With HISS + transition-state theory with a kT/h prefactor, we obtain for an O vacancy near the Al₂O₃/As-terminated GaAs(001) interface (2.5 Å into the amorphous Al2O3 from interface 1, the upper As-terminated (001) face of GaAs against Al2O3, total charge +1, reaction: H in the O vacancy → the vacancy + H on a nearby anion) (remark: one path at one site in one model; the products have a lower arrangement; not checked against measurements) a log10 of the zero-point-corrected reverse rate per second (at 125 °C) of 4.5 and a log10 of the zero-point-corrected reverse rate per second (at 400 °C) of 8.2.
Calculations on an O vacancy near the Al₂O₃/As-terminated In₀.₅Ga₀.₅As(001) interface (1.8 Å into the amorphous Al2O3 from interface 1, the upper As-terminated (001) face of In0.5Ga0.5As against Al2O3, total charge +2, reaction: H in the O vacancy + H on a nearby anion → the vacancy + H2) with HISS + transition-state theory with a kT/h prefactor (remark: one path at one site in one model; the H2 is bound to the site; not checked against measurements) yield a log10 of the zero-point-corrected reverse rate per second (at 125 °C) of 8.2 and a log10 of the zero-point-corrected reverse rate per second (at 400 °C) of 10.4.
With HISS + transition-state theory with a kT/h prefactor, we obtain for a Ge DB backed by three O atoms near the Ge(001)/GeO₂ interface (3.7 Å into the amorphous GeO2 from interface 2, total charge 0, reaction: Ge-H + NH3 → Ge-NH2 + H2) (remark: one path at one site in one model; the bonds that change differ from those named; the products have a lower arrangement; not checked against measurements) a log10 of the zero-point-corrected reverse rate per second (at 125 °C) of -2.4 and a log10 of the zero-point-corrected reverse rate per second (at 400 °C) of 4.1.
With r²SCAN+rVV10 + transition-state theory with a kT/h prefactor, we obtain for a Si dangling bond (backed by three Si, a centre of the Pb family) near the interface of (001) silicon with a SiO₂ overlayer (0.9 Å into the Si from interface 1, total charge 0, reaction: Si• + H2 → Si-H + H) (remark: one path at one site in one model; the released atom ends up bonded, not free; the products have a lower arrangement; the same calculation in HSE06 missed its lab check) a log10 of the zero-point-corrected reverse rate per second (at 125 °C) of 10.8 and a log10 of the zero-point-corrected reverse rate per second (at 400 °C) of 11.9.
Calculations on an O vacancy near the interface of SiO2 on Si0.75Ge0.25(001) strained to Si (5.7 Å into the amorphous SiO2 from interface 1, total charge 0, reaction: Si-Si + HCl → Si-Cl + H-Si) with RPBE + transition-state theory with a kT/h prefactor (remark: one path at one site in one model; an end point may not be fully relaxed; may include a change elsewhere in the stack; more than one step, with one saddle converged; not checked against measurements) yield a log10 of the zero-point-corrected reverse rate per second (at 125 °C) of -15.4 and a log10 of the zero-point-corrected reverse rate per second (at 400 °C) of -3.6.